Computed values

Formula  Symmetry  Case  Method  Strain perpendicular to the (001) plane [%]
platinum(II) sulfide  P4₂/mmc, #131  -2% isotropic strain within the (001) plane  GGA-PBEsol  1.756
ordered Zr₀.₅Ti₀.₅O₂  I-4m2, #119  -2% isotropic strain within the (001) plane  GGA-PBEsol  2.901